DFT results

r2SCAN and PBEsol+U gives As3 H4 Mn1 N1 S6 [R3] a maximum longitudinal piezoelectric modulus e of 0.38 C/m², a largest longitudinal piezoelectric modulus d of 19.3 pC/N, a magnitude of the piezoelectric charge constant under hydrostatic pressure of 13.1 pC/N, a highest longitudinal piezoelectric coefficient g of 194 mV m/N, a square of the maximum thickness-mode electromechanical coupling factor of 6.3 % and a max. e31,f (clamped film) of 0.25 C/m².

r2SCAN meta-GGA gives c-BN a maximum longitudinal piezoelectric modulus e of 1.11 C/m², a largest longitudinal piezoelectric modulus d of 1.2 pC/N, a maximum shear piezoelectric coefficient d of 2.1 pC/N, a magnitude of the piezoelectric charge constant under hydrostatic pressure of 0.0 pC/N, a highest longitudinal piezoelectric coefficient g of 18.8 mV m/N and a square of the maximum thickness-mode electromechanical coupling factor of 2.0 %.

r2SCAN meta-GGA gives ZnAl2Se2S2 [C2] a maximum longitudinal piezoelectric modulus e of 0.16 C/m², a largest longitudinal piezoelectric modulus d of 1.9 pC/N, a maximum shear piezoelectric coefficient d of 3.3 pC/N, a magnitude of the piezoelectric charge constant under hydrostatic pressure of 0.1 pC/N, a highest longitudinal piezoelectric coefficient g of 26.9 mV m/N and a square of the maximum thickness-mode electromechanical coupling factor of 0.3 %.

r2SCAN meta-GGA predicts that Ag7PS6 [P213] has a maximum longitudinal piezoelectric modulus e of 0.33 C/m², a largest longitudinal piezoelectric modulus d of 10.8 pC/N, a maximum shear piezoelectric coefficient d of 18.7 pC/N, a magnitude of the piezoelectric charge constant under hydrostatic pressure of 0.0 pC/N, a highest longitudinal piezoelectric coefficient g of 74.3 mV m/N and a square of the maximum thickness-mode electromechanical coupling factor of 1.1 %.

r2SCAN meta-GGA predicts that Li7 O6 Sb1 [R3] has a maximum longitudinal piezoelectric modulus e of 0.58 C/m², a largest longitudinal piezoelectric modulus d of 5.5 pC/N, a maximum shear piezoelectric coefficient d of 10.2 pC/N, a magnitude of the piezoelectric charge constant under hydrostatic pressure of 2.4 pC/N, a highest longitudinal piezoelectric coefficient g of 67.0 mV m/N and a square of the maximum thickness-mode electromechanical coupling factor of 2.5 %.

r2SCAN+rVV10 and r2SCAN gives Se1 Te3 Zn4 [P-43m] a maximum longitudinal piezoelectric modulus e of 0.05 C/m², a largest longitudinal piezoelectric modulus d of 0.8 pC/N, a maximum shear piezoelectric coefficient d of 1.3 pC/N, a magnitude of the piezoelectric charge constant under hydrostatic pressure of 0.0 pC/N, a highest longitudinal piezoelectric coefficient g of 8.3 mV m/N and a square of the maximum thickness-mode electromechanical coupling factor of 0.0 %.

r2SCAN meta-GGA gives Al2 S4 Zn1 [I-42m] a maximum longitudinal piezoelectric modulus e of 0.17 C/m², a largest longitudinal piezoelectric modulus d of 1.9 pC/N, a maximum shear piezoelectric coefficient d of 3.3 pC/N, a magnitude of the piezoelectric charge constant under hydrostatic pressure of 0.0 pC/N, a highest longitudinal piezoelectric coefficient g of 28.3 mV m/N and a square of the maximum thickness-mode electromechanical coupling factor of 0.4 %.

r2SCAN+rVV10 and r2SCAN predicts that Au3 La3 Sb4 [I-43d] has a maximum longitudinal piezoelectric modulus e of 0.51 C/m², a largest longitudinal piezoelectric modulus d of 5.8 pC/N, a maximum shear piezoelectric coefficient d of 10.1 pC/N, a magnitude of the piezoelectric charge constant under hydrostatic pressure of 0.0 pC/N, a highest longitudinal piezoelectric coefficient g of 23.2 mV m/N and a square of the maximum thickness-mode electromechanical coupling factor of 0.8 %.

r2SCAN meta-GGA gives tetragonal perovskite PbTiO3 a maximum longitudinal piezoelectric modulus e of 3.67 C/m², a largest longitudinal piezoelectric modulus d of 105 pC/N, a maximum shear piezoelectric coefficient d of 86.3 pC/N, a magnitude of the piezoelectric charge constant under hydrostatic pressure of 72.1 pC/N, a highest longitudinal piezoelectric coefficient g of 283 mV m/N and a square of the maximum thickness-mode electromechanical coupling factor of 50.2 %.

r2SCAN meta-GGA gives Mg2ZnCrN4 [I-42m] a maximum longitudinal piezoelectric modulus e of 0.66 C/m², a largest longitudinal piezoelectric modulus d of 4.0 pC/N, a maximum shear piezoelectric coefficient d of 7.6 pC/N, a magnitude of the piezoelectric charge constant under hydrostatic pressure of 0.0 pC/N, a highest longitudinal piezoelectric coefficient g of 31.6 mV m/N and a square of the maximum thickness-mode electromechanical coupling factor of 1.4 %.

r2SCAN meta-GGA gives Bi1 C4 N4 Rb1 S4 [P21212] a maximum longitudinal piezoelectric modulus e of 0.09 C/m², a largest longitudinal piezoelectric modulus d of 6.1 pC/N, a maximum shear piezoelectric coefficient d of 15.4 pC/N, a magnitude of the piezoelectric charge constant under hydrostatic pressure of 0.0 pC/N, a highest longitudinal piezoelectric coefficient g of 51.9 mV m/N and a square of the maximum thickness-mode electromechanical coupling factor of 0.3 %.

r2SCAN meta-GGA gives Al1 In2 N3 [Cmc21] a maximum longitudinal piezoelectric modulus e of 1.38 C/m², a largest longitudinal piezoelectric modulus d of 7.4 pC/N, a maximum shear piezoelectric coefficient d of 9.5 pC/N, a magnitude of the piezoelectric charge constant under hydrostatic pressure of 0.8 pC/N, a highest longitudinal piezoelectric coefficient g of 60.7 mV m/N and a square of the maximum thickness-mode electromechanical coupling factor of 6.0 %.

r2SCAN+U and HSE06 predicts that Al7 Bi4 Fe1 O18 [P2] has a maximum longitudinal piezoelectric modulus e of 0.07 C/m², a largest longitudinal piezoelectric modulus d of 0.4 pC/N, a maximum shear piezoelectric coefficient d of 0.8 pC/N, a magnitude of the piezoelectric charge constant under hydrostatic pressure of 0.4 pC/N, a highest longitudinal piezoelectric coefficient g of 3.5 mV m/N and a square of the maximum thickness-mode electromechanical coupling factor of 0.0 %.

PBEsol+U gives O6 Rh1 Ru1 Sr1 [P312] a maximum longitudinal piezoelectric modulus e of 0.34 C/m², a largest longitudinal piezoelectric modulus d of 3.9 pC/N, a maximum shear piezoelectric coefficient d of 7.9 pC/N, a magnitude of the piezoelectric charge constant under hydrostatic pressure of 0.0 pC/N, a highest longitudinal piezoelectric coefficient g of 12.7 mV m/N and a square of the maximum thickness-mode electromechanical coupling factor of 0.2 %.

r2SCAN and HSE06 predicts that BaRhTeO6 [P312] has a maximum longitudinal piezoelectric modulus e of 0.21 C/m², a largest longitudinal piezoelectric modulus d of 2.8 pC/N, a maximum shear piezoelectric coefficient d of 6.2 pC/N, a magnitude of the piezoelectric charge constant under hydrostatic pressure of 0.0 pC/N, a highest longitudinal piezoelectric coefficient g of 26.5 mV m/N and a square of the maximum thickness-mode electromechanical coupling factor of 0.2 %.

r2SCAN meta-GGA gives YAl3N4 [Cm] a maximum longitudinal piezoelectric modulus e of 1.49 C/m², a largest longitudinal piezoelectric modulus d of 13.5 pC/N, a maximum shear piezoelectric coefficient d of 24.4 pC/N, a magnitude of the piezoelectric charge constant under hydrostatic pressure of 1.8 pC/N, a highest longitudinal piezoelectric coefficient g of 108 mV m/N and a square of the maximum thickness-mode electromechanical coupling factor of 8.7 %.

r2SCAN meta-GGA predicts that Cu1 In1 Mg2 S4 [I-42m] has a maximum longitudinal piezoelectric modulus e of 0.31 C/m², a largest longitudinal piezoelectric modulus d of 4.6 pC/N, a maximum shear piezoelectric coefficient d of 8.8 pC/N, a magnitude of the piezoelectric charge constant under hydrostatic pressure of 0.0 pC/N, a highest longitudinal piezoelectric coefficient g of 63.4 mV m/N and a square of the maximum thickness-mode electromechanical coupling factor of 1.2 %.

r2SCAN meta-GGA predicts that Hg1 S2 Zn1 [Cm] has a maximum longitudinal piezoelectric modulus e of 0.51 C/m², a largest longitudinal piezoelectric modulus d of 7.7 pC/N, a maximum shear piezoelectric coefficient d of 14.4 pC/N, a magnitude of the piezoelectric charge constant under hydrostatic pressure of 0.5 pC/N, a highest longitudinal piezoelectric coefficient g of 58.2 mV m/N and a square of the maximum thickness-mode electromechanical coupling factor of 1.8 %.

r2SCAN+U and HSE06 gives Ga1 Mg1 Mn1 O4 [P4122] a maximum longitudinal piezoelectric modulus e of 0.00 C/m², a largest longitudinal piezoelectric modulus d of 0.0 pC/N, a maximum shear piezoelectric coefficient d of 0.0 pC/N, a magnitude of the piezoelectric charge constant under hydrostatic pressure of 0.0 pC/N, a highest longitudinal piezoelectric coefficient g of 0.0 mV m/N and a square of the maximum thickness-mode electromechanical coupling factor of 0.0 %.

r2SCAN meta-GGA gives Mg1 Na2 O4 Si1 [Pc] a maximum longitudinal piezoelectric modulus e of 0.83 C/m², a largest longitudinal piezoelectric modulus d of 11.0 pC/N, a maximum shear piezoelectric coefficient d of 17.4 pC/N, a magnitude of the piezoelectric charge constant under hydrostatic pressure of 1.7 pC/N, a highest longitudinal piezoelectric coefficient g of 170 mV m/N and a square of the maximum thickness-mode electromechanical coupling factor of 9.5 %.

r2SCAN meta-GGA predicts that N2 O11 Zr7 [P1] has a maximum longitudinal piezoelectric modulus e of 1.51 C/m², a largest longitudinal piezoelectric modulus d of 9.5 pC/N, a maximum shear piezoelectric coefficient d of 17.9 pC/N, a magnitude of the piezoelectric charge constant under hydrostatic pressure of 5.1 pC/N, a highest longitudinal piezoelectric coefficient g of 33.1 mV m/N and a square of the maximum thickness-mode electromechanical coupling factor of 2.6 %.

r2SCAN meta-GGA predicts that Se1 Zn1 has a maximum longitudinal piezoelectric modulus e of 0.00 C/m², a largest longitudinal piezoelectric modulus d of 0.0 pC/N, a maximum shear piezoelectric coefficient d of 0.1 pC/N, a magnitude of the piezoelectric charge constant under hydrostatic pressure of 0.0 pC/N, a highest longitudinal piezoelectric coefficient g of 0.5 mV m/N and a square of the maximum thickness-mode electromechanical coupling factor of 0.0 %.

r2SCAN meta-GGA predicts that In1 N4 P1 Zn2 [Pmn21] has a maximum longitudinal piezoelectric modulus e of 0.93 C/m², a largest longitudinal piezoelectric modulus d of 3.9 pC/N, a maximum shear piezoelectric coefficient d of 6.6 pC/N, a magnitude of the piezoelectric charge constant under hydrostatic pressure of 0.5 pC/N, a highest longitudinal piezoelectric coefficient g of 36.7 mV m/N and a square of the maximum thickness-mode electromechanical coupling factor of 2.4 %.

r2SCAN meta-GGA predicts that B10 Ca1 La2 O19 [C2] has a maximum longitudinal piezoelectric modulus e of 0.42 C/m², a largest longitudinal piezoelectric modulus d of 4.9 pC/N, a maximum shear piezoelectric coefficient d of 10.5 pC/N, a magnitude of the piezoelectric charge constant under hydrostatic pressure of 2.4 pC/N, a highest longitudinal piezoelectric coefficient g of 62.1 mV m/N and a square of the maximum thickness-mode electromechanical coupling factor of 1.3 %.

r2SCAN meta-GGA predicts that cobaltite (CoAsS) has a maximum longitudinal piezoelectric modulus e of 0.12 C/m², a largest longitudinal piezoelectric modulus d of 0.5 pC/N, a maximum shear piezoelectric coefficient d of 1.1 pC/N, a magnitude of the piezoelectric charge constant under hydrostatic pressure of 0.2 pC/N, a highest longitudinal piezoelectric coefficient g of 2.5 mV m/N and a square of the maximum thickness-mode electromechanical coupling factor of 0.0 %.

r2SCAN meta-GGA gives BaPtTeO6 [P312] a maximum longitudinal piezoelectric modulus e of 0.27 C/m², a largest longitudinal piezoelectric modulus d of 3.7 pC/N, a maximum shear piezoelectric coefficient d of 8.1 pC/N, a magnitude of the piezoelectric charge constant under hydrostatic pressure of 0.0 pC/N, a highest longitudinal piezoelectric coefficient g of 39.7 mV m/N and a square of the maximum thickness-mode electromechanical coupling factor of 0.4 %.

r2SCAN+U and HSE06 gives Al2 Ga1 O6 V1 [R3] a maximum longitudinal piezoelectric modulus e of 1.11 C/m², a largest longitudinal piezoelectric modulus d of 4.3 pC/N, a maximum shear piezoelectric coefficient d of 8.1 pC/N, a magnitude of the piezoelectric charge constant under hydrostatic pressure of 2.3 pC/N, a highest longitudinal piezoelectric coefficient g of 34.9 mV m/N and a square of the maximum thickness-mode electromechanical coupling factor of 2.6 %.

r2SCAN+U and HSE06 predicts that CrSO4·3H2O [Cc] has a maximum longitudinal piezoelectric modulus e of 0.61 C/m², a largest longitudinal piezoelectric modulus d of 9.9 pC/N, a maximum shear piezoelectric coefficient d of 10.9 pC/N, a magnitude of the piezoelectric charge constant under hydrostatic pressure of 3.0 pC/N, a highest longitudinal piezoelectric coefficient g of 185 mV m/N and a square of the maximum thickness-mode electromechanical coupling factor of 7.7 %.

r2SCAN meta-GGA gives Sr3Al3NbSi2O14 [P321] a maximum longitudinal piezoelectric modulus e of 0.44 C/m², a largest longitudinal piezoelectric modulus d of 4.4 pC/N, a maximum shear piezoelectric coefficient d of 8.8 pC/N, a magnitude of the piezoelectric charge constant under hydrostatic pressure of 0.0 pC/N, a highest longitudinal piezoelectric coefficient g of 45.6 mV m/N and a square of the maximum thickness-mode electromechanical coupling factor of 1.2 %.

r2SCAN meta-GGA gives Br1 K1 O3 [R3m] a maximum longitudinal piezoelectric modulus e of 0.87 C/m², a largest longitudinal piezoelectric modulus d of 44.7 pC/N, a maximum shear piezoelectric coefficient d of 36.9 pC/N, a magnitude of the piezoelectric charge constant under hydrostatic pressure of 32.4 pC/N, a highest longitudinal piezoelectric coefficient g of 535 mV m/N and a square of the maximum thickness-mode electromechanical coupling factor of 39.8 %.

r2SCAN meta-GGA gives B4 Ga3 La1 O12 [R32] a maximum longitudinal piezoelectric modulus e of 1.04 C/m², a largest longitudinal piezoelectric modulus d of 9.5 pC/N, a maximum shear piezoelectric coefficient d of 20.5 pC/N, a magnitude of the piezoelectric charge constant under hydrostatic pressure of 0.0 pC/N, a highest longitudinal piezoelectric coefficient g of 75.5 mV m/N and a square of the maximum thickness-mode electromechanical coupling factor of 3.0 %.

r2SCAN meta-GGA predicts that S1 Zn1 [P3m1] has a maximum longitudinal piezoelectric modulus e of 0.16 C/m², a largest longitudinal piezoelectric modulus d of 1.7 pC/N, a maximum shear piezoelectric coefficient d of 3.0 pC/N, a magnitude of the piezoelectric charge constant under hydrostatic pressure of 0.3 pC/N, a highest longitudinal piezoelectric coefficient g of 22.1 mV m/N and a square of the maximum thickness-mode electromechanical coupling factor of 0.2 %.